Calculated properties

DFT-r2SCAN gives a gallium dangling bond back-bonded to three N atoms with an Cl atom added, near the interface of Si3N4 on the polar faces of Al0.25Ga0.75N (interface 1: metal-face Al0.25Ga0.75N(0001)/Si3N4, 0.6 Å into Al0.25Ga0.75N) (remark: one site in one model; a metastable level in HSE06; the glass itself may hold the carrier; a lower structure may be missing; the passivant also bonds to other atoms; the carrier is trapped on other atoms nearby; the same calculation in HSE06 missed its lab check) a transition level above valence band of Al0.25Ga0.75N (+1/0) of 0.51 eV.